crystal & case & theory & result \\
\hline
the second transition state in the aqueous cleavage of the Si-N bond of Si(CH2SiH3)(OH)2-NHSiH3 (a cluster model of SiCN) by water (helped by NH3) & 3 further explicit waters, etchant at 1 mol/L, associative path; at this point: H transfer & ωB97M-V/SMD//B3LYP-D4 & Si-N Wiberg bond order (bond to the leaving group) 0.49; intrinsic atomic orbital charge on the central Si 1.73 e; intrinsic atomic orbital charge on the leaving N -1.07 e \\
IM3 in the aqueous-phase reaction of HF2⁻ with the Si-N bond of SiF3-NHCH3 (SiCN cluster model) & 3 further explicit waters, etchant at 1 mol/L, associative path; at this point: adduct & ωB97M-V/SMD//B3LYP-D4 & Si-N Wiberg bond order (bond to the leaving group) 0.43; intrinsic atomic orbital charge on the central Si 1.99 e; intrinsic atomic orbital charge on the leaving N -0.61 e \\
first saddle point along the path for aqueous-phase Si–N cleavage by HF2⁻ in a Si(NH2)2(OH)–NHSiH3 cluster representing silicon nitride & no further explicit waters, etchant at 1 mol/L, associative path; at this point: Si-F forms & ωB97M-V/SMD//B3LYP-D4 & Si-N Wiberg bond order (bond to the leaving group) 0.74; intrinsic atomic orbital charge on the central Si 1.81 e; intrinsic atomic orbital charge on the leaving N -1.21 e; Si-F Wiberg bond order (forming bond) 0.16 \\
fourth transition state in the aqueous cleavage of the Si-N bond of Si(NH2)2(OH)-NH2 (a cluster model of silicon nitride) by acid hydrolysis with H3O⁺ & 3 further explicit waters, etchant at 1 mol/L, associative path; at this point: Si-N breaks & ωB97M-V/SMD//B3LYP-D4 & Si-N Wiberg bond order (bond to the leaving group) 0.08; intrinsic atomic orbital charge on the central Si 1.87 e; intrinsic atomic orbital charge on the leaving N -0.86 e \\
the second transition state in the aqueous cleavage of the Si-N bond of Si(CH3)(NH2)2-NHSiH3 (a cluster model of SiCN) by F⁻ with NH4⁺ & 3 further explicit waters, etchant at 1 mol/L, its parts already together, associative path; at this point: 2 H transfers & ωB97M-V/SMD//B3LYP-D4 & Si-N Wiberg bond order (bond to the leaving group) 0.76; intrinsic atomic orbital charge on the central Si 1.68 e; intrinsic atomic orbital charge on the leaving N -1.17 e \\
fourth transition state in the aqueous cleavage of the Si-N bond of Si(OSi(OH)3)(OH)2-NHSiH3 (a cluster model of nitride with silica on it) by F⁻ with NH4⁺ & 3 further explicit waters, etchant at 1 mol/L, its parts already together, associative path; at this point: Si-N breaks & ωB97M-V/SMD//B3LYP-D4 & Si-N Wiberg bond order (bond to the leaving group) 0.23; intrinsic atomic orbital charge on the central Si 1.88 e; intrinsic atomic orbital charge on the leaving N -0.96 e \\
third transition state for Si–N bond breaking in silicon nitride wet etching by aqueous H2F3⁻ (cluster model Si(NH2)F2-NHSiH3) & 3 further explicit waters, etchant at 1 mol/L, associative path; at this point: Si-O forms & ωB97M-V/SMD//B3LYP-D4 & Si-N Wiberg bond order (bond to the leaving group) 0.78; intrinsic atomic orbital charge on the central Si 1.93 e; intrinsic atomic orbital charge on the leaving N -1.18 e; Si-O Wiberg bond order (forming bond) 0.09 \\
intermediate of H2F3⁻-mediated Si-N bond scission in Si(OH)2F-NHSiH3 (silicon nitride cluster model) in aqueous solution & 3 further explicit waters, etchant at 1 mol/L, associative path; at this point: adduct & ωB97M-V/SMD//B3LYP-D4 & Si-N Wiberg bond order (bond to the leaving group) 0.42; intrinsic atomic orbital charge on the central Si 1.94 e; intrinsic atomic orbital charge on the leaving N -0.95 e \\
second intermediate in the aqueous cleavage of the Si-N bond of Si(NHSiH3)2(NH2)-NHSiH3 (a cluster model of silicon nitride) by HO2⁻ (keeping its O-O bond) & 3 further explicit waters, etchant at 1 mol/L, associative path; at this point: adduct & ωB97M-V/SMD//B3LYP-D4 & Si-N Wiberg bond order (bond to the leaving group) 0.32; intrinsic atomic orbital charge on the central Si 1.69 e; intrinsic atomic orbital charge on the leaving N -0.97 e; Si-O Wiberg bond order (new bond) 0.68 \\
second transition state in the aqueous cleavage of the Si-N bond of Si(OSiH3)2(NH2)-NHSiH3 (a cluster model of silicon oxynitride) by F⁻ with NH4⁺ & 3 further explicit waters, etchant at 1 mol/L, its parts already together, associative path; at this point: H transfer & ωB97M-V/SMD//B3LYP-D4 & Si-N Wiberg bond order (bond to the leaving group) 0.78; intrinsic atomic orbital charge on the central Si 1.83 e; intrinsic atomic orbital charge on the leaving N -1.17 e \\
the first transition state in the aqueous cleavage of the Si-N bond of SiCl(OH)2-NHSiH3 (a cluster model of nitride with leftover Cl) by H2F3⁻ & 3 further explicit waters, etchant at 1 mol/L, associative path; at this point: Si-F forms and H transfer & ωB97M-V/SMD//B3LYP-D4 & Si-N Wiberg bond order (bond to the leaving group) 0.81; intrinsic atomic orbital charge on the central Si 1.73 e; intrinsic atomic orbital charge on the leaving N -1.19 e; Si-F Wiberg bond order (forming bond) 0.16 \\
the first intermediate in the aqueous cleavage of the Si-N bond of Si(NHSiH3)(NH2)2-NHSiH3 (a cluster model of silicon nitride) by H2F3⁻ & 3 further explicit waters, etchant at 1 mol/L, associative path; at this point: adduct & ωB97M-V/SMD//B3LYP-D4 & Si-N Wiberg bond order (bond to the leaving group) 0.75; intrinsic atomic orbital charge on the central Si 1.76 e; intrinsic atomic orbital charge on the leaving N -1.19 e; Si-F Wiberg bond order (new bond) 0.45 \\
the third intermediate in the aqueous cleavage of the Si-N bond of Si(NH2)2(OH)-NHSiH3 (a cluster model of silicon nitride) by HF2⁻ & 1 further explicit water, etchant at 1 mol/L, associative path; at this point: adduct & ωB97M-V/SMD//B3LYP-D4 & Si-N Wiberg bond order (bond to the leaving group) 0.42; intrinsic atomic orbital charge on the central Si 1.78 e; intrinsic atomic orbital charge on the leaving N -0.96 e; Si-F Wiberg bond order (new bond) 0.54 \\
second intermediate in the aqueous cleavage of the Si-N bond of Si(SiH3)(NH2)2-NHSiH3 (a cluster model of silicon-rich nitride) by HF with H3O⁺ & 3 further explicit waters, etchant at 1 mol/L, its parts already together, associative path; at this point: adduct & ωB97M-V/SMD//B3LYP-D4 & Si-N Wiberg bond order (bond to the leaving group) 0.79; Si-O Wiberg bond order (new bond) 0.72 \\
the seventh transition state in the aqueous cleavage of the Si-N bond of Si(NH2)3-N(CH3)SiH3 (a cluster model of SiCN) by HF with H3O⁺ & 3 further explicit waters, etchant at 1 mol/L, its parts already together, associative path; at this point: Si-N breaks & ωB97M-V/SMD//B3LYP-D4 & Si-N Wiberg bond order (bond to the leaving group) 0.12; intrinsic atomic orbital charge on the central Si 1.82 e; intrinsic atomic orbital charge on the leaving N -0.84 e \\
the third intermediate in the aqueous cleavage of the Si-N bond of SiF3-N(SiH3)2 (a cluster model of silicon nitride) by H2O2 (keeping its O-O bond) & 3 further explicit waters, etchant at 1 mol/L, associative path; at this point: adduct & ωB97M-V/SMD//B3LYP-D4 & Si-N Wiberg bond order (bond to the leaving group) 0.43; intrinsic atomic orbital charge on the central Si 1.99 e; intrinsic atomic orbital charge on the leaving N -1.11 e; Si-O Wiberg bond order (new bond) 0.75 \\